First-principles data

* InGaZnO4 in P2/m, Hf on In's site next to Zn on Ga's site, Ga and Zn ordered in rows, charge +1, spin 1/2, on the In site with 6 O at a mean 2.19 Å, about Cs symmetry, nucleus: Zn with 5 O at 1.96 to 2.20 Å, 2.05 Å from the atom with the most spin, mean of 2 alike: PBEsol on HSE06 geometries (remark: not a gapped ground state in this method; the isotropic part lacks core polarization) isotropic hyperfine coupling constant of ⁶⁷Zn -12.9 MHz, ⁶⁷Zn anisotropic hyperfine constant b (A∥ = a + 2b) -1.70 MHz
* α-aluminum(III) oxide, Zn substituting for Al complexed with Zn substituting for Al, charge -1, spin 1/2, about C1 symmetry, nucleus: Zn with 6 O at 1.93 to 2.16 Å, part of the defect, 1.96 Å from the atom with the most spin: HSE06 (remark: HSE06, which gave the structure, may spread the hole too far; the isotropic part lacks core polarization) isotropic hyperfine coupling constant of ⁶⁷Zn -28.4 MHz, ⁶⁷Zn anisotropic hyperfine constant b (A∥ = a + 2b) 6.88 MHz